DFT results

According to r²SCAN, V6Ga2N [I4/mmm] has a density of states at the Fermi energy of 0.59 per eV per atom.